compound; symmetry; system; functional; remark; result
Ag2NaCl3(100) surface; I4/mmm; slab thickness = 3.9 Å; HSE; -; computed min. direct gap 3.711 eV
RuRb2I6(111) surface; Fm-3m; slab thickness = 19.1 Å; r2SCAN+rVV10; -; largest local magnetic moment (spin contribution) 1.515 μB
Li3BrI2; Imm2; -; HSE; -; computed min. direct gap 5.309 eV
Ge3Si6C; Imm2; neutral vacant Si site (site 4 of 6), 50-atom cell, chemical potentials of the pure elements; GGA-PBEsol; -; defect formation energy 1.56 eV
Ga2InP2Sb(010) surface; Imm2; slab thickness = 4.1 Å; r²SCAN; -; ionisation energy 4.40 eV
Sc3Ru2Ni; P4/mmm; -; GGA-PBEsol; doubtful; DOS within ~0.2 eV of E_F 0.391 states/eV per atom
GaS (gallium monosulfide); R-3m; Ti on the Ga site, 1/14 substitution; r2SCAN+D3(BJ)-ATM; -; substitution energy 0.33 eV
Ni3Pd3FeCo; P4mm; -; r²SCAN; -; volume 12.6 Å3/atom